First-principles data

gaseous CoCp(CNMe) (name: (cyclopentadienyl)(methyl isocyanide)cobalt) was studied in ωB97M-V//ωB97X-D3(BJ), where its energy of the optimised cation relative to the vertically ionised molecule equals -0.19 eV.
gaseous PO2I (name: iododioxophosphorus) was studied in ωB97M-V//ωB97X-D3(BJ), where its energy of the optimised cation relative to the vertically ionised molecule equals -0.20 eV and its energy of the relaxed anion relative to the anion at the neutral geometry equals -1.32 eV.
Within ωB97M-V//ωB97X-D3(BJ), gaseous Rh(PF3)3 (name: tris(trifluorophosphine)rhodium) is found to have an energy of the optimised cation relative to the vertically ionised molecule of -1.04 eV and an energy of the relaxed anion relative to the anion at the neutral geometry of -0.87 eV.
Within ωB97M-V//ωB97X-D3(BJ), gaseous ZnCl2(thf) (name: dichloro(tetrahydrofuran)zinc) is found to have an energy of the optimised cation relative to the vertically ionised molecule of -0.89 eV.
Within ωB97M-V//ωB97X-D3(BJ), gaseous AlEt (name: ethylaluminium) is found to have an energy of the optimised cation relative to the vertically ionised molecule of -0.12 eV.
Within ωB97M-V//ωB97X-D3(BJ), gaseous InHI (name: hydridoiodoindium) is found to have an energy of the optimised cation relative to the vertically ionised molecule of -0.99 eV and an energy of the relaxed anion relative to the anion at the neutral geometry of -0.58 eV.
gaseous NbO2 (name: niobium dioxide) was studied in ωB97M-V//ωB97X-D3(BJ), where its energy of the optimised cation relative to the vertically ionised molecule equals -0.11 eV.
gaseous FeBr2(CO)2 (name: dibromodicarbonyliron) was studied in ωB97M-V//ωB97X-D3(BJ) (remark: a ground state's spin is unsure), where its energy of the optimised cation relative to the vertically ionised molecule equals -0.25 eV.
gaseous NiO2 (name: nickel dioxide) was studied in ωB97M-V//ωB97X-D3(BJ) (remark: a ground state's spin is unsure; spin-contaminated), where its energy of the optimised cation relative to the vertically ionised molecule equals -0.30 eV.
gaseous Ir(acac)(CO) (name: (acetylacetonato)(carbonyl)iridium) was studied in ωB97M-V//ωB97X-D3(BJ), where its energy of the optimised cation relative to the vertically ionised molecule equals -0.16 eV and its energy of the relaxed anion relative to the anion at the neutral geometry equals -0.47 eV.
gaseous GeH(NMe2) (name: (dimethylamido)hydridogermanium) was studied in ωB97M-V//ωB97X-D3(BJ), where its energy of the optimised cation relative to the vertically ionised molecule equals -0.37 eV.
Within ωB97M-V//ωB97X-D3(BJ), gaseous HfF(NH3) (name: amminefluorohafnium) (remark: spin-contaminated) is found to have an energy of the optimised cation relative to the vertically ionised molecule of -0.10 eV.
Within ωB97M-V//ωB97X-D3(BJ), gaseous SbMe2(iPr) (name: isopropyldimethylantimony) is found to have an energy of the optimised cation relative to the vertically ionised molecule of -0.50 eV.
gaseous FeF(CO)3 (name: tricarbonylfluoroiron) was studied in ωB97M-V//ωB97X-D3(BJ) (remark: a ground state's spin is unsure), where its energy of the optimised cation relative to the vertically ionised molecule equals -0.66 eV.
Within ωB97M-V//ωB97X-D3(BJ), gaseous MoOCl(NH2) (name: amidochlorooxomolybdenum) (remark: a ground state's spin is unsure) is found to have an energy of the optimised cation relative to the vertically ionised molecule of -0.45 eV and an energy of the relaxed anion relative to the anion at the neutral geometry of -0.20 eV.
Within ωB97M-V//ωB97X-D3(BJ), gaseous GeCl3(SMe) (name: trichloro(methanethiolato)germane) is found to have an energy of the optimised cation relative to the vertically ionised molecule of -0.40 eV and an energy of the relaxed anion relative to the anion at the neutral geometry of -1.31 eV.